Crystal	System	Method	Reacting C-H distance at the transition state [Å]	Reacting H-Ru distance at the transition state [Å]	Reacting C-Ru distance at the transition state [Å]
clean (0001) surface of ruthenium	reaction Ru(EtCp)2 → C14H17Ru* + H* (by C-H scission; Ru(EtCp)2 = bis(ethylcyclopentadienyl)ruthenium) at a full inhibitor layer of phenylphosphonic acid (bound by PhPO3H2 → PC6H6O3* + ½ H2; 1.9 per nm²), less one molecule per cell,, A = 1.57 nm² per cell	r2SCAN+rVV10	1.45	1.66	2.18